Pb5CdSe3Te3 (P3m1) by DFT (r2SCAN) -> E_form -0.57 eV per atom